Calculated properties

compound & case & method & remark & out-of-plane polarization in the film's middle as a share of the bulk's [%] \\
\hline
a shorted capacitor of tetragonal (P4mm) PbTiO3 (001) between RuO2-ended SrRuO3(001) electrodes & 17 cation planes thick, ending in PbO, cubic perovskite SrRuO3 strained to fit the film, abrupt single-domain model, with Ba in place of all the outermost cations at its top interface, polarized away from the top interface & r2SCAN+rVV10 & not checked against measurements; a band edge is near the Fermi level in r2SCAN+rVV10, so carriers may spill into the film & 65 \\
tetragonal PbTiO$_{3}$(001) thin film (space group P4mm) with platinum (001) top and bottom electrodes shorted together & 17 cation planes thick, ending in TiO2, fcc Pt strained to fit the film, abrupt single-domain model, with Zr in place of all the outermost cations at its top interface, polarized toward the top interface & r2SCAN+rVV10 & not checked against measurements; a band edge is near the Fermi level in r2SCAN+rVV10, so carriers may spill into the film & 109 \\
wurtzite Al$_{0.67}$Sc$_{0.33}$N(0001) film sandwiched between two Pt(111) electrodes under short-circuit boundary conditions & 8 cation planes thick, ordered alloy with zigzag chains of the rarer cation, fcc Pt strained to fit the film, abrupt single-domain model, with 1/3 N removed for each outermost cation at its top interface, polarized toward the top interface & r2SCAN+rVV10 & not checked against measurements & 91 \\
(001)-oriented polar orthorhombic Hf$_{0.5}$Zr$_{0.5}$O$_{2}$ (space group Pca2_1) between short-circuited (110)-oriented molybdenum electrodes & 8 cation planes thick, ordered alloy, bcc Mo strained to fit the film, abrupt single-domain model, polarization counted from cubic fluorite, with Ta in place of all the outermost cations and 1/2 O added for each outermost cation at its top interface, polarized toward the top interface & r2SCAN+rVV10 & not checked against measurements & 96 \\
(111)-oriented polar orthorhombic Hf$_{0.5}$Zr$_{0.5}$O$_{2}$ (space group Pca2_1) between short-circuited (0001)-oriented ruthenium electrodes & 6 cation planes thick, ordered alloy, at -2% biaxial strain, hcp Ru strained to fit the film, abrupt single-domain model, polarization counted from cubic fluorite & r2SCAN+rVV10 & not checked against measurements & 108 \\